When the decomposition of surface-bound CH3N(CH2)NH2 to surface-bound CH3N(CH)NH2 and hydrogen adatom on Ni(111) is calculated with optB88-vdW//rev-vdW-DF2 (remark: not checked against measurements), the reaction energy (each species adsorbed separately) is -0.06 eV. When EtI adsorbed on TiN(111), with a full layer of O in the places of the next N (coverage 1.08 per nm², intact) is calculated with r2SCAN+rVV10 (remark: an idealized termination), the net Bader charge on the adsorbate is 0.04 e and the work function change on adsorption is -0.06 eV. When interstitial O in amorphous In-Ga-Zn oxide (In:Ga:Zn = 2:1:3) (at a site where it rests at charge 0 as a peroxide ion, with O bonded to Zn at 1.90 Å, Zn at 2.05 Å, and O bonded to Zn at 2.08 Å, Zn at 2.12 Å, In at 2.14 Å) is calculated with r²SCAN (remark: a learned potential made the glass; not checked against measurements, and a related check on crystals missed; one site in one model), the transition level above valence band (0/-2) is 0.27 eV. We ran r2SCAN ΔSCF on r2SCAN+rVV10 geometries on a C atom (bonded to H, 2 C and Sc; C-C 1.41 to 1.42 Å, C-Sc 2.50 Å; one of 6 alike) of gaseous tris(methylcyclopentadienyl)scandium (Sc(MeCp)3) (free molecule) (remark: its lab check passed, but lacked some of these elements) and found that its core-level C 1s binding energy (from the vacuum level, calibrated to one measured line) is 289.36 eV, its core-level C 1s binding-energy shift (relative to C bonded to 4 H in gaseous CH4) is -1.48 eV, its initial-state part of the C 1s shift (relative to C bonded to 4 H in gaseous CH4) is 0.37 eV and its final-state (screening) part of the C 1s shift (relative to C bonded to 4 H in gaseous CH4) is -1.85 eV. We ran LC-ωPBE-D3(BJ)/SMD//B3LYP-D4 on the reaction in which HF2⁻, accompanied by NH4⁺, splits the Si–N bond of the silicon nitride model fragment Si(NHSiH3)2(OH)-NHSiH3 in an aqueous medium (extra explicit H2O: 3, etchant: 1 mol/L, preassociated, mechanism: associative) (remark: this method missed its lab check; the change with temperature is unreliable; ωB97M-V's Si-N barriers are far below those from measured etch rates) and found that its log10 of the Eyring rate per bond in s⁻¹ (80 °C, 1 mol/L of preassociated etchant) is 2.7. We ran r²SCAN on Cl substituting for Si at the Σ9 (221)[1-10] symmetric tilt grain boundary in fluorite CoSi2 (substitutional at a Si site 0.2 Å from the GB plane, one solute per 1.27 nm²) (remark: not checked against measurements) and found that its segregation energy from a substitutional site in bulk CoSi2 (negative if bound) is -1.11 eV. When the cleavage of the Ga–As bond by aqueous OH⁻ in the Ga(OH)2(H2O)-AsH2 cluster model of GaAs (no further explicit waters, etchant at 1 mol/L, hydrolysis) is calculated with ωB97M-V/SMD//B3LYP-D4 (remark: this method missed its lab check; in ωB97M-V/SMD it lies below a neighboring minimum, so is no barrier from that side; includes the metal's uptake of water; the metal may hold too few waters; with so few waters the separated reactants lie too high, so the etchant seems too reactive), the Gibbs energy of the second transition state relative to the separated reactants (H transfer, 25 °C) is -19.2 kJ/mol. We ran scalar-relativistic LDA on a pair of neutral F and Ni atoms in vacuum (head-on approach along the lowest potential curve found, at the stated c.m. energy) (remark: not checked against measurements) and found that its distance of closest approach (at 1000 eV) is 0.3949 Å and its distance of closest approach (at 3000 eV) is 0.2519 Å. When wurtzite GaN with Yb on 33.3% of the cation sites (stress-free, one quasi-random Ga32Yb16N48 cell) is calculated with GGA-PBEsol (remark: not checked against measurements), the longitudinal sound speed along c at open circuit is 5.57 km/s. When the aqueous cleavage of the Si-Si bond of SiH2-Si on an edge of a ten-atom cage cut from silicon and capped with H, as on a (100) face (a cluster model of silicon) by HF (3 further explicit waters, etchant at 1 mol/L, direct path with no adduct) is calculated with LC-ωPBE-D3(BJ)/SMD//B3LYP-D4 (remark: this method missed its lab check), the Gibbs energy of the reactant complex relative to the separated reactants (25 °C) is 25.1 kJ/mol, the Gibbs energy of the transition state relative to the separated reactants (Si-F forms, Si-Si breaks and 3 H transfers, 25 °C) is 121.1 kJ/mol and the Gibbs energy of the product complex relative to the separated reactants (25 °C) is -9.6 kJ/mol. We ran rev-vdW-DF2 with HSE06 band edges on palladium at the carbon position in 3C-silicon carbide (#216) (atoms exchanged with reservoirs of the pure elements) (remark: not converged with the cell's size; not checked against measurements) and found that its formation energy with Fermi level in mid gap is 3.51 eV and its most stable charge with Fermi level in mid gap is 2 e. When the etch step (*N)3Si(NH2) + HF(g) + NH3(g) → (*N)2SiF(NH2) + *NH + NH3(g) (HF breaking the Si-N back bond, with NH3 as the proton's relay) on amorphous Si3N4 with 4.3 NH2 and 4.3 NH per nm² (at the Si that starts bonded to N at 1.72, N at 1.75, N at 1.77 and N at 1.77 Å, whose 1.77 Å bond breaks, 1.16 nm² cell) is calculated with transition-state theory on r2SCAN+rVV10 (remark: this method missed its lab check on barriers; its edge-sharing tetrahedra may be unusually reactive; one patch of a glass that a learned potential made; one site of one small amorphous model; the surface is metastable, as it has a lower form), the log10 of the rate constant of crossing the barrier in s⁻¹ (from the adsorbed state, 25 °C) is -22.0, the log10 of the rate constant of crossing the barrier in s⁻¹ (from the adsorbed state, 250 °C) is -7.8 and the log10 of the rate constant of crossing the barrier in s⁻¹ (from the adsorbed state, 600 °C) is -0.3. We ran rev-vdW-DF2 on the reaction W(Cp)* → W* + (Cp)* on W(110) (remark: this method missed its lab check; no saddle, and the path may rise further) and found that its energy of the proposed path's top above the adsorbed reactant is 0.13 eV. When bis(2,4-dimethylpentadienyl)ruthenium adsorbed on bare Mo(110) (1.12 nm² cell) is calculated with r2SCAN+rVV10 (remark: the adsorbed molecule has a nearly broken bond), the change in the cell's dipole moment on adsorption (positive if its positive end points outward) is 0.97 e Å, the change in work function on adsorption is -1.62 eV, the zero-point correction to the adsorption energy is -0.31 eV and the harmonic entropy of adsorption (250 °C, 1 bar) is -240 J/(mol K). We ran LDA on r2SCAN+rVV10 geometries on the (100) 180° DW in polar Pca21-phase ZrO2 (with the tetragonal pattern reversed and the polar layers in register, strained across the polar axis by 0% along a and -1.5% along b) (remark: not checked against measurements) and found that its wall energy is 194 mJ/m² and its barrier for the whole wall to move one step (with oxygen crossing the cation plane) is 38.9 mJ/m². We ran r²SCAN on Si substituting for In at the (111) coherent twin boundary in indium arsenide (#216) (ortho-twin, in the +1 charge state) and found that its Bader charge of Si (on the site nearest the fault plane) is 1.06 e, its distance from Si to its nearest atom (on the site nearest the fault plane) is 2.42 Å, its Bader charge of Si (far from the fault) is 1.07 e and its distance from Si to its nearest atom (far from the fault) is 2.416 Å. We ran optB88-vdW//rev-vdW-DF2 on cyclo[CH(SiCl2)CHCHCHCH] adsorbed on Ni/Si-terminated NiSi(010) (axes b < a < c) (remark: the same calculation in rev-vdW-DF2 missed its lab check) and found that its formation energy (against HCl(g), SiH4(g), CH4(g) and H2(g)) is 1.51 eV. When a Ga atom (bonded to 4 O; 3.98 Å from the defect) at interstitial H (charge -1; as H on metal; nearest metals Zn at 1.7 Å, Zn at 1.7 Å, Ga at 2.8 Å, Ga at 3.0 Å and Ga at 3.4 Å) in amorphous mixed oxide of indium, gallium and zinc in the atomic proportions 1:3:2 is calculated with r²SCAN (remark: not checked against measurements; a learned potential made the glass; usually not the lowest form at this charge; without the cell's charged background, about 0.2 eV higher per unit of positive charge; with the core hole its sign may differ), the initial-state Ga 1s binding-energy shift (relative to its element's mean in the defect-free film) is -0.03 eV and the initial-state Ga 1s binding-energy shift (relative to the same atom without the defect) is 0.09 eV. When a fluorine–vacancy defect pair (F_O–V_Ga) in monoclinic gallium oxide (charge -1, spin 1/2, on the Ga site with 4 O at a mean 1.84 Å and the O site with 3 Ga at a mean 1.91 Å, about Cs symmetry, nucleus: Ga with 6 O at 1.91 to 2.09 Å, 1.97 Å from the atom with the most spin, mean of 2 alike) is calculated with DD-PBE0 on HSE06 geometries (remark: the isotropic part lacks core polarization), the isotropic ⁶⁹Ga hyperfine coupling a is -85.1 MHz and the axial ⁶⁹Ga hyperfine coupling b (A∥ = a + 2b) is -0.73 MHz. When a substitutional oxygen atom in silicon (charge 0, C2v symmetry, local vibrational mode: the 2nd highest of 2, mostly of atoms other than the defect's O) is calculated with RPBE at r2SCAN's lattice, the harmonic wavenumber (64-site cell, one k-point) is 520 cm-1. When a nitrogen–hydrogen defect pair (N_O–H_i) in zinc oxide (in the q = 0 charge state) is calculated with r²SCAN (remark: such values missed their lab check), the initial-state O 1s binding-energy shift from the perfect crystal (mean over 2 atoms 2.7 Å from the defect's centre) is -0.05 eV, the initial-state O 1s binding-energy shift from the perfect crystal (mean over 2 atoms 2.9 Å from the defect's centre) is -0.07 eV, the initial-state O 1s binding-energy shift from the perfect crystal (mean over 2 atoms 3.3 Å from the defect's centre) is -0.01 eV, the initial-state O 1s binding-energy shift from the perfect crystal (one atom 3.7 Å from the defect's centre) is 0.03 eV and the initial-state O 1s binding-energy shift from the perfect crystal (one atom 3.8 Å from the defect's centre) is 0.05 eV. When an F atom (in C4HF5; bonded to C; F-C 1.32 Å; one of 2 alike) of reacted hexafluorobutadiene (split into C4HF5 (with H from the slab, on N) and F (with no bond to the surface)) on AlN(0001), with NH2 on three in four of the top Al atoms and NH3 on the rest (coverage 1.00 per nm²) is calculated with r2SCAN ΔSCF on r2SCAN+rVV10 geometries (remark: not checked against measurements; the slab has an unscreened polarization field; other products may be lower), the core-level F 1s binding-energy shift (relative to F bonded to C in gaseous C4F6, 1.31 Å from its heavy neighbour) is -2.84 eV, the initial-state part of the F 1s shift (relative to F bonded to C in gaseous C4F6, 1.31 Å from its heavy neighbour) is -1.91 eV and the final-state (screening) part of the F 1s shift (relative to F bonded to C in gaseous C4F6, 1.31 Å from its heavy neighbour) is -0.93 eV. When gaseous SeO(OH)2⁻ (doublet, in loosely held pieces, anion of: dihydroxooxoselenium) is calculated with ωB97X-D3(BJ), the zero-point energy is 0.822 eV, the lowest harmonic wavenumber is 58 cm-1 and the highest harmonic wavenumber is 3690 cm-1. When an O atom (bonded to 2 Ga and 1 Zn; 3.37 Å from the defect) at interstitial H (charge -1; as a hydroxyl; nearest metals Ga at 2.6 Å, Zn at 2.7 Å, Ga at 3.1 Å, Ga at 3.2 Å and Ga at 3.3 Å) in amorphous Ga-Zn mixed oxide with a molar Ga-to-Zn ratio of 5:1 is calculated with HSE06 on r2SCAN geometries (remark: such values missed their lab check; a learned potential made the glass; metals trap two of the electrons, and in HSE06 such forms are almost never as stable as charge +1; includes a lasting rearrangement of the glass), the quadrupole coupling C_Q of ¹⁷O is 5.48 MHz. When gaseous Nb(NMe2)5 (name: pentakis(dimethylamido)niobium) is calculated with ωB97M-V//ωB97X-D3(BJ) (remark: not checked against measurements), the vertical ionization energy is 7.05 eV, the adiabatic ionization energy is 6.16 eV, the adiabatic electron affinity is 0.55 eV and the anion vertical detachment energy is 1.00 eV. When gaseous Ru(OAc) (name: (acetato)ruthenium) is calculated with PBE0-D3(BJ)//ωB97X-D3(BJ), the electronic energy of the doublet relative to the quartet is 0.43 eV. We ran PBEsol on r2SCAN geometries on vacancy-mediated tin diffusion in pentatitanium trisilicide (#193) (substituting for Ti, as a complex with a vacant Ti site) (remark: not checked against measurements) and found that its solute-vacancy binding energy (positive if they attract) is 0.33 eV. When C on Y's site in rhombohedral YOF (R-3m) is calculated with r2SCAN with HSE06 band edges (remark: this method missed its lab check on levels), the zero phonon line (hole capture at charge -1) is 3.92 eV, the relaxation energy (hole capture at charge -1) is 2.52 eV, the mean phonon energy (hole capture at charge -1) is 63 meV, the classical barrier to nonradiative capture (hole capture at charge -1) is 0.20 eV and the emission width at 300 K (hole capture at charge -1) is 1.02 eV. When the gas-phase dissociation SiH2FCl⁻ → SiHFCl + H⁻ is calculated with ωB97M-V//ωB97X-D3(BJ) (remark: not checked against measurements; the ion is at best metastable), the dissociation energy at 0 K is 3.02 eV. When regular network O atom close to the interface in model 2 of amorphous SiO2 on amorphous InGaZnO4 (6.6 Å into the amorphous InGaZnO4 from interface 1, total charge +1, reaction: O-H → H on another O, sought towards the channel's middle) is calculated with HISS + transition-state theory with a kT/h prefactor (remark: one path at one site in one model; not checked against measurements), the log10 of the zero-point-corrected forward rate per second (at 125 °C) is 10.8, the log10 of the zero-point-corrected forward rate per second (at 400 °C) is 11.9, the log10 of the zero-point-corrected reverse rate per second (at 125 °C) is -14.7 and the log10 of the zero-point-corrected reverse rate per second (at 400 °C) is -3.2. We ran r²SCAN on a nitrogen interstitial defect in cubic yttrium oxide (#206) (remark: the guest may have taken a host atom's site) and found that its distance from the N atom to its nearest neighbour, Y (charge -3) is 2.15 Å. We ran r2SCAN-D4//ωB97X-D3(BJ) on the gas-phase dissociative ionization e⁻ + ZrF4(NHMe2) → ZrF4⁺ + HNMe2 + 2 e⁻ (remark: not checked against measurements) and found that its thermochemical threshold energy at 0 K is 14.58 eV.